| Formula | Space group | System | Functional | Remark | Result |
|---|---|---|---|---|---|
| triclinic YS$_2$Br$_2$ | #2 | - | r²SCAN+rVV10 | - | exfoliation energy per unit area 10.8 meV/Å^2; E$_{exf}$ 53 meV/atom; monolayer ionization energy 6.71 eV; electron affinity of the monolayer 4.98 eV |
| tetragonal LaCuOTe | #129 | (101) face, top layer Te, then CuO | r²SCAN | - | occupied surface-state energy relative to the VBM 0.36 eV; average surface stress (f$_{xx}$ + f$_{yy}$)/2 (positive in tension) 0.5 N/m |
| monoclinic NbPd$_2$Te$_3$ | #11 | - | r²SCAN+rVV10 | - | bulk interlayer spacing 6.85 Å; distance of closest approach between atoms of different layers 3.69 Å |
| zircon-type HfSiO$_4$ | #141 | Sn diffusing interstitially, q = +4 | HSE | - | migration energy along [0 0 1] 1.42 eV |
| orthorhombic K$_2$TiO$_3$ | #63 | $\mathrm{Ba_{K}}$ | r²SCAN with HSE06 band edges | further charges may be stable | number of unpaired electrons (q = +1) 0.00; number of unpaired electrons (q = 0) 1 |
| cubic Ba$_2$GaNbO$_6$ | #225 | $\mathrm{O_{i}}$ | r²SCAN with HSE06 band edges | further charges may be stable | number of unpaired electrons (q = +1) 1; number of unpaired electrons (q = 0) 0.00; number of unpaired electrons (q = -2) 0.00 |
| trigonal MgZnCoF$_6$ | #163 | (10-10) face, top layer ZnCoF$_4$, then Mg$_2$F$_4$, from the bulk band edges | HSE | - | ionization potential 6.94 eV |
| orthorhombic Ho$_3$GaS$_6$ | #36 | (110) face, top layer S, then Ho | r²SCAN | - | outward relaxation of surface S atoms relative to the slab center -0.04 Å |
| zinc-blende GaSb | F-43m | neutral Sb vacancy, Sb-rich | r²SCAN+rVV10 | ends as Ga on Sb's site beside a vacancy of Ga | E$_f$ 2.72 eV |
| orthorhombic Si$_2$ON$_2$ | #36 | $\mathrm{Sc_{Si}}$ | r²SCAN with HSE06 band edges | further charges may be stable | number of unpaired electrons (q = 0) 1; number of unpaired electrons (q = -1) 0.00 |
| HfZrO4 | Pc | W on Hf's site, an ordered alloy | PBE0 | some electrons of W_Hf(-3) may be the host's own | (−1/−3) CTL above the VBM 5.42 eV |
| α-KHF$_2$ | - | (101) face, top layer half a layer of K, then F, from the bulk band edges | HSE | - | electron affinity χ -0.64 eV |
| ZnGe(As$_{1-x}$P$_x$)$_2$ (x = 0.625) | #122 | randomly mixed alloy | r²SCAN | - | average Zn–As nearest-neighbor distance 2.44 Å; average Zn–P nearest-neighbor distance 2.37 Å; average Ge–As nearest-neighbor distance 2.42 Å; average Ge–P nearest-neighbor distance 2.35 Å |
| tetragonal MnGaAl | #131 | (001) face, top layer half a layer of Mn, then GaAl | r²SCAN | - | surface formation energy 1.74 J/m^2 |
| tetragonal Zn$_3$BeTe$_4$ | #121 | $\mathrm{F_{Te}}$ | r²SCAN+rVV10 with HSE06 band edges | - | number of unpaired electrons (q = +1) 0.00; number of unpaired electrons (q = -1) 0.00; number of unpaired electrons (q = -2) 1; number of unpaired electrons (q = -3) 0.00 |
| cubic Ba$_2$CaRuO$_6$ | #225 | (111) face, top layer half a layer of Ca, then Ba | r²SCAN | - | WF 2.66 eV |
| cubic Mg$_2$GeO$_4$ | #227 | (100) face, top layer half a layer of Mg$_2$O$_4$, then Ge | r²SCAN | - | occupied surface-state energy relative to the VBM 1.46 eV; average surface stress (f$_{xx}$ + f$_{yy}$)/2 (positive in tension) -0.5 N/m |
| monoclinic MgMn$_2$O$_4$ | #8 | (11-1) face, top layer half a layer of Mg, then Mn$_2$O$_4$ and, on the other side, top layer half a layer of Mg, then 2 O | r²SCAN+U | - | average surface energy 1.00 J/m^2; empty surface state depth below E$_C$ 0.34 eV; mean direction-averaged surface stress (tensile positive) 2.6 N/m |
| rhombohedral Al4C3 | R-3m | Ga on Al's site, site 6c at 0 0 0.29, in the growth that favours it most | r²SCAN with HSE06 band edges | - | E$_f$(q = 0, E$_F$ = E$_{VBM}$) 0.85 eV; E$_f$(q = -1, E$_F$ = E$_{VBM}$) 3.50 eV |
| orthorhombic TlPbI$_3$ | #63 | (001) face, top layer half a layer of TlI, then I, from the bulk band edges | HSE | - | electron affinity χ 3.53 eV |
| ZrFe5P3 | Pnma | (101) surface, ending in ZrFe over Fe and, on the other side, ending in P over Fe and ZrP | r²SCAN | - | average surface energy 1.97 J/m^2; mean direction-averaged surface stress (tensile positive) 0.1 N/m |
| In2O3 | - | Li migration by the interstitial mechanism, bixbyite, charge +1 | HSE | this method missed its lab check | 3D migration barrier 0.48 eV |
| orthorhombic Y$_3$Ru | #62 | single Ru ↔ Y site swap, charge: 0 | r²SCAN | - | E$_f$ (close antisite pair) 4.28 eV |
| ZnGeAsP | I-42d | random alloy | r²SCAN | - | E$_{form}$ -0.25 eV per atom |
| Cu2ZnSnSeS3 | P1 | Sb on Sn's site, in the growth that favours it most | r²SCAN with HSE06 band edges | - | formation energy (E$_F$ = E$_g$/2) 0.93 eV |
| CuAu-ordered InGaP2 | P-4m2 | Ga on In's site, in the growth that favours it most | r²SCAN with HSE06 band edges | - | formation energy (E$_F$ = E$_g$/2) -0.01 eV |
| CsDyZnSe3 | Cmcm | (130) surface, ending in Zn over Cs | r²SCAN+rVV10 | 4f levels left out | average surface stress (f$_{xx}$ + f$_{yy}$)/2 (positive in tension) 0.3 N/m |
| In4Se3 | Pnnm | Se migration by the interstitial mechanism, path: the easiest | r²SCAN+rVV10 on a learned potential's paths | - | migration barrier 0.75 eV |
| 4H-SiC | P63mc | Zn on C's site, site 2b at 1/3 2/3 0.44 | DD-RSH-CAM | further charges may be stable | zero-phonon line for hole capture in charge state 0 1.88 eV; lattice relaxation energy for hole capture by the 0 charge state 0.31 eV; ⟨ħω⟩ (h⁺ capture, initial q = 0) 81 meV; lower bound on the HR factor for hole capture at charge 0 3.9; classical barrier height E$_b$ for nonradiative h⁺ capture at q = 0 1.95 eV; emission maximum assuming radiative hole capture by a center of charge 0 1.56 eV |
| monoclinic ZrO$_2$ | - | $\mathrm{C_{O}}$–$\mathrm{Ge_{Zr}}$ center | r²SCAN | some electrons of C_O–Ge_Zr(-4) may be the host's own | binding energy E$_b$ for ($\mathrm{C_{O}}$–$\mathrm{Ge_{Zr}}$)$^{-4}$ from $\mathrm{C_{O}}^{-2}$ + $\mathrm{Ge_{Zr}}^{-2}$ (positive means attraction) -0.78 eV |
| rhombohedral La$_2$CoMnO$_6$ | - | (10-14) face, top layer O, then O and La$_2$CoMnO$_2$ | r²SCAN+U | - | sphere-integrated magnetisation of the outermost manganese atoms 2.67 μ_B; sphere-integrated magnetisation of the outermost cobalt atoms 2.46 μ_B |
| monoclinic Ag$_2$CO$_3$ | - | $\mathrm{Cu_{i}}$ | DD-RSH-CAM | - | (+1/−1) CTL above the VBM 2.40 eV; (+1/−1) CTL below the CBM 0.66 eV |